DFT results

Calculations on the elementary step SiH2OCH(CH2N(CH3)2)(CH3)* → dmap* + SiH2* on NiSi(111) with Ni/Si termination (dmap: 1-dimethylamino-2-propoxide) with rev-vdW-DF2 yield a O-Si distance in the transition state (breaking bond) of 2.24 Å, a magnitude of the transition state's imaginary frequency (rigid slab) of 124 cm-1, a net Bader charge on the adsorbate in the transition state of -0.44 e and a zero-point correction to the forward barrier of -0.03 eV.